a parallel bilayer of CdI2-type CaBr2 in AbC BcA stacking, sites lettered from the bottom, anions in capitals by optB86b-vdW (remark: not checked against measurements) → calculated Eg 4.68 eV
Cl-covered Ta(110) at a coverage of 9.8 Cl atoms/nm², starting from the clean surface, reaction HCl(g) → Cl(surface) + 1/2 H2(g), surface unit cell of 0.92 nm² by RPBE//r2SCAN+rVV10 (remark: r2SCAN+rVV10 missed its lab check) → average reaction energy from zero to this coverage -1.61 eV
amorphous Ga-Zn oxide (Ga:Zn = 2:1), O atom (of a hydroxyl; neighbours Ga at 1.88 Å (which has 4 O), Ga at 1.88 Å (4 O); H at 1.015 Å; 1.01 Å from the defect) at interstitial H (charge +1; as a hydroxyl; nearest metals Ga at 2.4 Å, Ga at 2.6 Å, Zn at 2.6 Å, Ga at 2.6 Å and Zn at 3.2 Å) by r²SCAN (remark: not checked against measurements; a learned potential made the glass; without the cell's charged background, about 0.2 eV higher per unit of positive charge; with the core hole its sign may differ) → initial-state ΔBE(O 1s) vs. the O mean in the defect-free film 0.84 eV, initial-state contribution to the O 1s binding energy shift, referenced to the same atom with no defect present 1.09 eV
aminated monoclinic HfO2(001), with 3.8 bridging NH2 and 3.8 bridging OH per nm², O atom (bonded to N and 2 Hf of the surface) of reacted atomic O (turned into H2NO (with NH2 from the slab, on Hf)), coverage 0.95 per nm² by r2SCAN+rVV10 (remark: the surface is metastable, as it has a lower form; other products may be lower) → O–N(surf) bond length 1.43 angstrom, shortest O–Hf bond length to the surface 2.11 angstrom, d_max(O–Hf_surf) 2.15 angstrom, Δz above the uppermost heavy atom of the adsorbate-free surface -0.3 angstrom
amorphous oxide of Ga and Zn in the atomic ratio 5:1, Ga atom (bonded to 5 O; 3.23 Å from the defect) at interstitial H (charge -1; as H on metal; nearest metals Ga at 1.7 Å, Zn at 1.7 Å, Ga at 3.0 Å, Ga at 3.1 Å and Ga at 3.2 Å) by LAK on r2SCAN geometries (remark: such values missed their lab check; a learned potential made the glass; usually not the lowest form at this charge; includes a lasting rearrangement of the glass) → C_Q(⁷¹Ga) -12.5 MHz
amorphous oxide of In and Zn in the atomic ratio 2:1, O atom (bonded to 3 In and 1 Zn at 1.91 to 2.33 Å), pristine structure from quench run 6 by HSE06 on r2SCAN geometries (remark: such values missed their lab check; a learned potential made the glass) → ¹⁷O NMR quadrupolar coupling parameter C_Q 3.07 MHz
reaction Al(Me-amd)* → Al* + Me-amd* on Al/Cu-terminated θ-CuAl2(101), Me-amd: N,N'-dimethylacetamidinate by RPBE//rev-vdW-DF2 (remark: this method puts whole depositions too far uphill) → ΔE_rxn (species adsorbed separately) 0.23 eV
amorphous oxide of In and Ga in the atomic ratio 3:1, O atom (bonded to 3 In and 1 Ga; to 2 In and 2 Ga without the defect; 3.52 Å from the defect) at an O vacancy holding one H (charge -1; as H on metal; the missing O was bonded to 2 In and 2 Ga; nearest metals Ga at 1.8 Å, In at 2.3 Å, In at 2.6 Å, Ga at 3.4 Å and Ga at 3.5 Å) by r²SCAN (remark: not checked against measurements; a learned potential made the glass; the structure isn't a minimum in HSE06; it may ionize in a larger cell; metals trap two of the electrons, and in HSE06 such forms are almost never as stable as charge +1; includes a lasting rearrangement of the glass; without the cell's charged background, about 0.2 eV higher per unit of positive charge; with the core hole its sign may differ) → initial-state ΔBE(O 1s) vs. the O mean in the defect-free film -0.10 eV, initial-state contribution to the O 1s binding energy shift, referenced to the same atom with no defect present -0.35 eV
4H-carborundum (space group #186), Mg–Si defect pair (Mg_Si–Si_C), h site of Si, k site of C, net magnetization 2 μB in the +2 charge state and 1 μB in the +1 charge state, +2 charge state in a metastable structure by HISS (remark: it has rearranged away from the named sites; one charge is never the lowest (negative U); such barriers missed their lab check, and real ones can be far lower) → Marcus barrier for electron capture in charge state +2 1.05 eV, classical hole-capture energy barrier from the crossing of the configuration-coordinate curves, initial charge +1 0.11 eV, Marcus barrier height for hole trapping at the defect with charge +1 0.03 eV
Sc-substituted polar orthorhombic Hf0.5Zr0.5O2 with Sc on 12.5% of cation sites and 3.12% of the O sites vacant to compensate it, (001) layer under equibiaxial strain of +2%, one Hf14Zr14Sc4O62 special quasi-random cell, domain-wall-free switching through Pbcm with oxygen displaced across the cation layers by LDA (remark: not checked against measurements) → polarization switching barrier 172.4 meV per formula unit, ΔE between final and initial polarization states, E_final − E_initial, with dopants kept on their original sites 13.4 meV per formula unit, ferroelectric polarization Ps along c, half of the total reversal 2P_s 72.6 μC cm⁻²
bare Ag(111), Cl atom (bonded to 3 Ag of the surface) of the adsorbed product of the step TiCl4 → TiCl3* + Cl*, coverage 0.87 per nm² by RPBE ΔSCF on r2SCAN+rVV10 geometries (remark: not checked against measurements; the product may have lower forms) → Cl 2p3/2 binding energy shift relative to Cl bonded to Ti in gas-phase TiCl4 (work function of the adsorbate-free surface added) -3.98 eV
β-Si3N4 (space group P63/m), Al on Si's site next to Si on N's site, charge +1, spin 1/2, on the N site with 3 Si at a mean 1.73 Å, about C1 symmetry, nucleus: Si with 1 N at 1.92 Å, 2 Si at 2.21 Å and 1 Al at 2.49 Å, part of the defect and with the most spin by DD-PBE0 on HSE06 geometries (remark: this charge is never the stable one; the isotropic part lacks core polarization) → isotropic hyperfine interaction with the ²⁹Si nucleus -260 MHz, anisotropic ²⁹Si hyperfine constant b (A∥ = a + 2b) -73.4 MHz
α-cristobalite SiO2(101) with 4.9 single silanols per nm², band of the umbrella of CH3 bonded to Si (3 modes per cell) at the reacting site before the step O-SiMe3* + ZrCl4 → O-ZrCl3* + SiMe3Cl (earlier: SiMe3(NMe2) binds at O-H and loses NMe2 as HNMe2), 1.6 nm² cell by rev-vdW-DF2 (remark: such values missed their lab check in r2SCAN+rVV10) → intensity-weighted harmonic frequency ΣI_iω_i/ΣI_i 1243 1/cm
anatase TiO2(001) hydroxylated to 4.7 terminal OH groups/nm², O atom (bonded to H and C; donating an H bond to O) of intact adsorbed EtCOOH, coverage = 0.78/nm2 by r2SCAN ΔSCF on r2SCAN+rVV10 geometries (remark: not checked against measurements; the real surface's full reconstruction is left out) → core-level O 1s binding-energy shift (relative to O bonded to H and C in gaseous EtCOOH) -1.52 eV, initial-state part of the O 1s shift (relative to O bonded to H and C in gaseous EtCOOH) 0.36 eV, final-state (screening) part of the O 1s shift (relative to O bonded to H and C in gaseous EtCOOH) -1.88 eV
clean Cu(111) surface after addition of 6.1 F/nm², recoil ejection of Cu from the surface, outward kick perpendicular to the surface on the Cu atom (9 Cu-Cu plus 1 Cu-F surface bonds, 1.44 Å below the top atom), 0.66 nm² supercell at 0 K, one trajectory after 5.739 eV recoil by r2SCAN molecular dynamics (remark: may be off, as the trajectory didn't conserve energy well) → magnetisation integrated within the Cu's atomic spheres at t = 123.64 fs 0.18 Bohr magnetons, magnetisation integrated within the Cu's atomic spheres at t = 149.79 fs 0.16 Bohr magnetons, magnetisation integrated within the Cu's atomic spheres at t = 185.75 fs 0.22 Bohr magnetons
bare Mo(110) surface, band of the Mo-O stretch of O bonded to C and Mo (one mode per cell) at the reacting site after the step W(CO)6 → W(CO)5* + CO*, 1.1 nm² supercell by rev-vdW-DF2 (remark: not checked against measurements; the product may have lower forms) → out-of-plane IR intensity per cell 1.4 km/mol